First-principles data

## C4H12Br4CuN2 in C2/c, at 6 GPa
rVV10 results
lowest optical phonon at the zone centre (negative if imaginary): 38.65 cm⁻¹

## C$_{44}$H$_{34}$N$_2$S$_6$ in P$\bar{1}$, no. 2
rVV10 results
lowest optical phonon at the zone centre (negative if imaginary): 14.49 cm⁻¹